With PBEsol, we obtain for the L21 ScAu2In (110) surface (d_slab = 4.7 Å) a surface energy γ of 1.1 J m⁻².

With PBEsol, we obtain for the (001) surface of RbLiF2 in C2/c (7.7 Å film) a surface energy γ of 0.4 J m⁻².

Calculations on the PdNiSi2 (100) surface in Pmn2_1 (d_slab = 5.1 Å) with PET-OMat-S (machine-learned potential) yield a surface energy γ of 1.3 J m⁻².

Calculations on the rutile vanadium dioxide (001) surface in P4_2/mnm (d_slab = 5.7 Å) with PBE yield a surface energy γ of 1.0 J m⁻².

Calculations on the InGaAsSb (11-20) surface in P3m1 (d_slab = 6.4 Å) with PET-OMat-S (machine-learned potential) yield a surface energy γ of 0.3 J m⁻².

Calculations on the t-zirconia (100) surface (d_slab = 9.1 Å) with revPBE (remark: doubtful: it includes the strain energy of another functional's geometry) yield a surface energy γ of 1.2 J m⁻². In experiments on ZrO2 (tetragonal, P42/nmc), the mean surface energy is 0.9 J/m² (powder, nanostructure, surface enthalpy, nanocrystalline, area from XRD crystallite size, oxide melt solution calorimetry).

Calculations on the ZrTiSi2 (100) surface in Pmn2_1 (d_slab = 5.6 Å) with r2SCAN (remark: doubtful: it includes the strain energy of another functional's geometry) yield a surface energy γ of 1.9 J m⁻².

Calculations on the (11-20) face of CuInO2 (copper indium oxide) in R3m (d_slab = 7.0 Å) with PBE yield a surface energy γ of 0.6 J m⁻².

With PET-MAD-S 1.6 (machine-learned potential), we obtain for the (110) surface of VMn in Pm-3m (11.9 Å film) a surface energy γ of 3.5 J m⁻².

With PBE, we obtain for the Ga2Al2GeO8 (001) surface in C2/m (d_slab = 15.2 Å) (remark: doubtful: it includes the strain energy of another functional's geometry) a surface energy γ of 1.5 J m⁻².

Calculations on the (001) face of chlorargyrite (silver chloride) (d_slab = 11.2 Å) with PBE yield a surface energy γ of 0.1 J m⁻².

With WC, we obtain for the rutile-type chromium dioxide (001) surface (d_slab = 4.4 Å) (remark: doubtful: it includes the strain energy of another functional's geometry) a surface energy γ of 1.8 J m⁻².